DFT results

## Ag3Zn (space group C2/m)
r2SCAN results
volume: 16.5 Å^3/atom

## copper zirconium sulfide CuZrS₃ (space group P2₁/m, #11)
r2SCAN results
volume: 17.6 Å^3/atom

## intermetallic Ca₂InBi₄ (space group I4/mmm, #139)
r2SCAN+rVV10 results
volume: 31.6 Å^3/atom

## C₁₄H₁₂BrNO (space group P1̄, #2)
r2SCAN+rVV10 results
volume: 9.7 Å^3/atom